Calculated properties

r²SCAN run on Sc₃Au₂Al₄ [C2/m] finished: width of the photon-energy range with hyperbolic dispersion = 0.00 eV, absorptive part ε2 of the interband dielectric function averaged from 800 to 2500 nm = 38
r²SCAN run on CaPt₂In₇ [I4/mmm] finished: width of the photon-energy range with hyperbolic dispersion = 0.00 eV, absorptive part ε2 of the interband dielectric function averaged from 800 to 2500 nm = 43
r²SCAN run on MoPt2 [I4/mmm] finished: width of the photon-energy range with hyperbolic dispersion = 0.00 eV, absorptive part ε2 of the interband dielectric function averaged from 800 to 2500 nm = 62
r²SCAN run on SrPt2ZnSi2 [P-3m1] finished: width of the photon-energy range with hyperbolic dispersion = 1.83 eV, absorptive part ε2 of the interband dielectric function averaged from 800 to 2500 nm = 17